{"compound": "HfInN2", "space_group": "P4/mmm, #123", "method": "HSE06", "calculated energy gap [eV]": 0.00}
{"compound": "KAuO2", "space_group": "Cmcm", "system": "-1.5% biaxial strain in the (001) plane", "method": "r²SCAN", "unit-cell edge length a [Å]": 4.168, "b [Å]": 11.81, "length of lattice vector c [Å]": 6.035, "D_calc [g/cm^3]": 5.992, "nearest-neighbor distance averaged over all atoms [Å]": 2.161, "shortest center-to-vertex distance in the O coordination polyhedron [Å]": 2.004, "experiment": "unstrained KAuO2 (Pmmm): density = 7.06 g/cm³ (X-ray powder diffraction)"}